Simulation summary

Ca1 O6 Pt3 in Cmmm, gap: HSE06, wavelength: 203, period: 100, width: 30, height: 150
functional: r2SCAN with the gap of HSE06, with independent particles
film n at 203 nm: 2.18
extinction coefficient κ of the film at a wavelength of 203 nm: 1.29